Calculations on the nearest metal to an H on metal at an O vacancy holding two H (charge 0) in Ga2O3 with an amorphous structure with HSE06 on r2SCAN geometries (remark: such values missed their lab check; a learned potential made the glass) yield a mean abs(C_Q) of ⁷¹Ga for 8 sites with Ga as that atom of 20.5 MHz, a lowest gallium-71 quadrupolar coupling magnitude C_Q across 8 sites where the atom is gallium of 4.6 MHz, a maximum absolute ⁷¹Ga quadrupolar coupling constant C_Q among 8 sites where that atom is Ga of 41.2 MHz and a standard deviation (1σ) of the magnitude of the ⁷¹Ga quadrupolar coupling constant C_Q over 8 sites where that atom is Ga of 11.5 MHz.
With LAK on r2SCAN geometries, we obtain for the nearest metal to an H on metal at an O vacancy holding two H (charge +2) in low-density amorphous structure of InGaZnO4 at 5.53 grams per cubic centimetre (remark: such values missed their lab check; a learned potential made the glass; some sites include a lasting rearrangement of the glass) a mean abs(C_Q) of ⁷¹Ga for 4 sites with Ga as that atom of 12.3 MHz, a lowest gallium-71 quadrupolar coupling magnitude C_Q across 4 sites where the atom is gallium of 7.5 MHz, a maximum absolute ⁷¹Ga quadrupolar coupling constant C_Q among 4 sites where that atom is Ga of 15.5 MHz and a standard deviation (1σ) of the magnitude of the ⁷¹Ga quadrupolar coupling constant C_Q over 4 sites where that atom is Ga of 3.4 MHz.
With LAK on r2SCAN geometries, we obtain for a metal with a share of the trapped electrons at an O vacancy holding one H (charge -1; with two electrons trapped on metals) in amorphous indium gallium oxide with an atomic In:Ga ratio of 1:1 (remark: such values missed their lab check; a learned potential made the glass; some sites may ionize in a larger cell; most sites are probably less stable than at charge +1) a mean abs(C_Q) of ⁷¹Ga for 4 sites with Ga as that atom of 28.1 MHz, a lowest gallium-71 quadrupolar coupling magnitude C_Q across 4 sites where the atom is gallium of 12.5 MHz, a maximum absolute ⁷¹Ga quadrupolar coupling constant C_Q among 4 sites where that atom is Ga of 54.0 MHz and a standard deviation (1σ) of the magnitude of the ⁷¹Ga quadrupolar coupling constant C_Q over 4 sites where that atom is Ga of 18.5 MHz.
Calculations on a metal with a share of the trapped electrons at interstitial H (charge -1; with two electrons trapped on metals) in amorphous gallium zinc oxide with an atomic Ga:Zn ratio of 2:1 with LAK on r2SCAN geometries (remark: such values missed their lab check; a learned potential made the glass; most sites include a lasting rearrangement of the glass; most sites are probably less stable than at charge +1) yield a mean abs(C_Q) of ⁷¹Ga for 7 sites with Ga as that atom of 28.4 MHz, a lowest gallium-71 quadrupolar coupling magnitude C_Q across 7 sites where the atom is gallium of 22.6 MHz, a maximum absolute ⁷¹Ga quadrupolar coupling constant C_Q among 7 sites where that atom is Ga of 35.1 MHz and a standard deviation (1σ) of the magnitude of the ⁷¹Ga quadrupolar coupling constant C_Q over 7 sites where that atom is Ga of 4.2 MHz.
Calculations on the metal atom (of those within 4 Å) whose 1s level changes most at interstitial H (charge +1) in In-Ga-Zn oxide (amorphous, 1:2:1 metal atomic ratio) with LAK on r2SCAN geometries (remark: such values missed their lab check; a learned potential made the glass; some sites include a lasting rearrangement of the glass) yield a maximum absolute ⁷¹Ga quadrupolar coupling constant C_Q among 5 sites where that atom is Ga of 22.8 MHz and a standard deviation (1σ) of the magnitude of the ⁷¹Ga quadrupolar coupling constant C_Q over 5 sites where that atom is Ga of 4.4 MHz.